When PdPt5S12 (No. 12) (uniaxially strained by +1.6% along [100], zero transverse strain) is calculated with r2SCAN+D3(BJ), the me* is 0.34 m₀.

When C10H6I2N2O4 (No. 2) is calculated with mBEEF (remark: doubtful), the me* is 5.72 m₀.

We ran PBEsol on Hg2GeTe4 (No. 82) (remark: doubtful: the gap is so narrow that the bands may be inverted) and found that its me* is 0.04 m₀.

We ran PBEsol on ZnCd5SSe5 (No. 156) ((0001)-plane biaxial strain: -2%) and found that its me* is 0.06 m₀.

We ran HSE06 on CsK3S2 (P-4m2) and found that its me* is 0.37 m₀.

As measured, unstrained InS (orthorhombic, Pnnm) has an electron mass of 0.4 m_e. We ran r2SCAN on InS (Pnnm) (+4.5% shear strain between [010] and [001]) and found that its me* is 0.37 m₀.

We ran rVV10 on Li2InGaSe2Te2 (C2) and found that its me* is 0.20 m₀.

When ordered YTa0.5Nb0.5O4 (No. 3) is calculated with SCAN, the me* is 3.96 m₀.

We ran HSE06+D3(BJ) on C28H12F4N4O2S2 (P-1) (remark: doubtful) and found that its me* is 1.84 m₀.

We ran LDA on CdAg2SiSSe3 (No. 8) and found that its me* is 0.09 m₀.

We ran PBEsol on Ba3In2O6 (I4/mmm) (+0.75% uniaxial strain along [100]) and found that its me* is 0.31 m₀.

We ran HSE06 on In2AgAsSe2 (No. 119) and found that its me* is 0.06 m₀.

When ordered PbCd0.5Hg0.5Se2 (No. 121) is calculated with r2SCAN, the me* is 0.27 m₀.

When KLi2ICl2 (No. 121) is calculated with r2SCAN, the me* is 0.43 m₀.

When C18H10Cl2O2Te2 (No. 2) is calculated with HSE06+D3(BJ) (remark: doubtful), the me* is 3.04 m₀.

We ran vdW-DF-cx on ordered Cd0.125Zn0.875O (No. 156) and found that its me* is 0.13 m₀.